r²SCAN gives Cr7 N16 Ru1 (space group P-6m2) a calculated density of 5.86 g cm⁻³, a formation energy with respect to competing phases of 295 meV atom⁻¹, an E_coh of 4.69 eV atom⁻¹ and a DOS(EF) of 0.28 per eV per atom.